Computed values

With r2SCAN+rVV10, we obtain for the reaction Ge-S + H2O → Ge-OH + H-S of one molecule with one Ge-S bond in GeS₂ with an amorphous structure (transition structure for scission of a representative 2.23 Å bond in a 109° Ge–S–Ge bridge, target Ge bound to 4 S, departing S to 2 Ge) (remark: a learned potential made the glass) a partial charge of the attacked germanium from Bader analysis of 1.57 e, a leaving S Bader charge of -0.80 e, a QTAIM charge of the molecule's O atom of -1.25 e and a partial charge (Bader) on the transferred H of 0.59 e.